First-principles data

GaHf3Co4 (Im-3m) | DFT (PBEsol) | formation energy -0.38 eV per atom
HfMo5Ga2 (P-4m2) | r2SCAN meta-GGA | volume 15.7 Å³ per atom